[r2SCAN] Ni2GeSi (Pmc21), +0.5% biaxial strain in the (010) plane: density of states within about 0.2 eV of the Fermi level = 0.254 states/eV per atom
[rev-vdW-DF2] Sc2Y2AlN5 (R3m), on the lattice of Sc2In2AlN5: density of states within about 0.2 eV of the Fermi level = 0.016 states/eV per atom
[PBE] cubic Sc₃SnN (Pm3̄m): density of states within about 0.2 eV of the Fermi level = 0.613 states/eV per atom, shear modulus (Hill average) = 75.93 GPa, Young's modulus (Hill average) = 184.3 GPa, elastic constant C11 = 206.7 GPa, elastic constant C12 = 57.74 GPa, elastic constant C44 = 76.93 GPa
[r2SCAN+rVV10] WTaSTe3 (P3m1), at 2 GPa: density of states within about 0.2 eV of the Fermi level = 0.724 states/eV per atom